Calculated properties

formula	space group	case	theory	result	measured
PtFe3	P4/mmm	-	DFT (PBEsol)	total magnetic moment per atom 2.1 μB per atom	PtFe3 (Cu3Au (L1_2) type, ordered, Pm-3m): saturation moment per atom 2.2 μB (extrapolated to 0 K, magnetization)
TiNbCo<sub>6</sub>	P4/mmm	-	SevenNet-0 (machine-learned potential)	K<sub>0</sub> 190 GPa	-
Mg<sub>3</sub>P	Pm-3m	-	DFT (r2SCAN)	density of electronic states g(E) within roughly 0.2 eV on either side of the Fermi level 0.374 states/eV per atom; polycrystalline shear modulus in the Voigt-Reuss-Hill approximation 17.16 GPa; Hill Young's modulus E<sub>H</sub> 46.54 GPa; elastic modulus C<sub>11</sub> 70.43 GPa; elastic modulus C<sub>12</sub> 45.54 GPa; elastic modulus C<sub>44</sub> 21.28 GPa	-
WMoS2Se2	P-6m2	+0.75% uniaxial strain along [1-100]	DFT-LDA	orientationally averaged effective hole mass (harmonic average) 0.692 m₀	-